First-principles data

clean Si-Co-Si trilayer-terminated CoSi$_2$(111), surface Co atom (bonded to 7 Si, and to Cl of the adsorbate; 0.5 Å below the adsorbate-free surface's top heavy atom) beside reacted Si2Cl6 (split into Cl5Si2 (on Co) and Cl (on Co and Si)), adsorbate coverage of 0.91 per nm²; RPBE ΔSCF on r2SCAN+rVV10 geometries (remark: its lab check passed, but had no case like this; other products may be lower); core-level Co 2p3/2 binding-energy shift (relative to the substrate's own line) -0.30 eV
bare Co(0001), surface Co atom (bonded to 9 Co, and to S of the adsorbate; 0.1 Å above the adsorbate-free surface's top heavy atom; one of 2 alike) beside the adsorbed product of the step EtSH → SEt* + H* (EtSH dissociates at a bond to H), coverage 1.19 per nm²; PBEsol ΔSCF on r2SCAN+rVV10 geometries (remark: its lab check passed, but had no case like this; the product may have lower forms; about the mean of a spin-split line); core-level Co 2p3/2 binding-energy shift (relative to the substrate's own line) -0.17 eV